Computed values

AgPt3Ca2Ge4 [P-4m2], neutral platinum antisite on the germanium site (site 1 of 3), 30 atoms/cell | MGGAC | electronic DOS in a window of about ±0.4 eV centered on the Fermi energy 0.450 states/eV per atom
RhLa6P2S3 [C2/m], neutral phosphorus-site vacancy, 36-atom simulation cell, with respect to the elemental phases | HSE06 (remark: doubtful: it includes the strain energy of another functional's geometry) | E_f 4.2 eV
Mg3Sr4 [I4/mmm] | LDA (remark: without LO-TO splitting) | maximum zone-center phonon frequency (no LO-TO splitting) 188 cm^-1
AlRbPH [P63mc] | r2SCAN+rVV10 | conduction-band effective mass 0.43 m₀
Ga2CuPtSr [Cmme], aluminum-for-gallium substitution (5-fold site), 1/12 substitution | r2SCAN | electronic DOS in a window of about ±0.4 eV centered on the Fermi energy 0.436 states/eV per atom
SnPt2SrAs(010) slab [P21/m], 8.9-Å-thick slab | PBEsol | electronic DOS in a window of about ±0.2 eV centered on the Fermi energy 0.508 states/eV per atom
V2Ta3S8 [C2/m] | PET-OMat-S (machine-learned potential) | V/N 18 Å3/atom
Ge11C(100) slab [C2], 4.1-Å-thick slab | PBEsol | calculated Eg 0.0 eV
SnW2S5Te [Cm] | rVV10 | bulk modulus K 30 GPa
Au5Hf(100) slab [C2/m], 13.2-Å-thick slab | HSE06 | calculated Eg 0.0 eV
GaRhZr4(100) slab [I422], 6.6-Å-thick slab | r2SCAN | specific surface energy 1.9 J m-2
rhombohedral NdOF(0001) slab, 6.5-Å-thick slab | PBEsol | E_vac − E_VBM 4.1 eV
RhCs4O4 [I4/m], fluorine-for-oxygen substitution, 1/16 substitution | HSE06 (remark: not the ground state) | substitution energy E_sub -2.7 eV
La12AsPS10 [C2/m] | r2SCAN | electronic DOS in a window of about ±0.4 eV centered on the Fermi energy 0.481 states/eV per atom | ΔH_mix relative to La6PS5 (C2/m) and La6AsS5 (C2/m) 0.186 meV/atom
Nb5Ta3Sc [Imm2] | LDA | electronic DOS in a window of about ±0.4 eV centered on the Fermi energy 1.381 states/eV per atom
D022 TaPd3 [I4/mmm] | LDA | electronic DOS in a window of about ±0.4 eV centered on the Fermi energy 0.406 states/eV per atom
MgHfSb [P4/nmm], (001) surface, 22.0 Å film | r2SCAN+SOC | workfunction 3.8 eV
Zn3Cu2Ca [P6/mmm], sodium-for-calcium substitution, 1/6 substitution | r2SCAN+SOC | electronic DOS in a window of about ±0.4 eV centered on the Fermi energy 0.414 states/eV per atom
Ag6Al [C2/m], (001) surface, 12.6 Å film | mBEEF | workfunction 4.1 eV
Os2KCsF12 [R-3m] | PBEsol | magnetic moment per atom 0.4 μB/atom
BiGd6O12 [R-3] | r2SCAN | electronic DOS in a window of about ±0.4 eV centered on the Fermi energy 0.247 states/eV per atom | electron spin polarization in an energy window around EF 93.67 % | maximum site-projected spin moment 6.884 μB
La8Sb2Se5S [Cm], dopants far apart | optPBE-vdW | electronic DOS in a window of about ±0.4 eV centered on the Fermi energy 0.637 states/eV per atom
Al5Ir [I4/mcm], neutral iridium interstitial, 48 atoms/cell | r2SCAN+SOC | electronic DOS in a window of about ±0.4 eV centered on the Fermi energy 0.256 states/eV per atom
CaHSBr [P63mc] | LDA | calculated direct gap Eg,dir 3.845 eV
ZnPdMgSr [R3m], potassium-for-strontium substitution, 1/13 substitution | MS0 | electronic DOS in a window of about ±0.4 eV centered on the Fermi energy 0.472 states/eV per atom
Ni5PdSe8 [I-4m2], neutral palladium antisite on the nickel site (6-fold site), 28-atom simulation cell, with respect to the elemental phases | MACE-MPA-0 (machine-learned potential) | E_f 0.1 eV
Zr6CO2 [P-31m] | OFR2 (remark: doubtful: it includes the strain energy of another functional's geometry) | E_form -1.5 eV/atom
Zn4HgCd3Te8 [R3m], gallium-for-zinc substitution (site 2 of 4), 1/12 substitution | LDA | calculated energy gap between occupied and unoccupied states 0.000 eV
Zn6SSe2Te3 [Cm], neutral sulfur antisite on the tellurium site (site 2 of 3), 24 atoms/cell | HSE06 | average outward relaxation of the first-neighbor shell around the defect -0.195 Å | maximum host-atom displacement 0.230 Å
Zr2HfSe2Te4 [Cm] | HSE03 | electronic DOS in a window of about ±0.2 eV centered on the Fermi energy 0.095 states/eV per atom
NbTi(110) slab [P4/mmm], 12.1-Å-thick slab | PBEsol | electronic DOS in a window of about ±0.2 eV centered on the Fermi energy 1.560 states/eV per atom
CrSeBr [P3m1], neutral chromium-site vacancy, 27-atom simulation cell, with respect to the elemental phases | r2SCAN (remark: doubtful: it includes the strain energy of another functional's geometry) | E_f 3.6 eV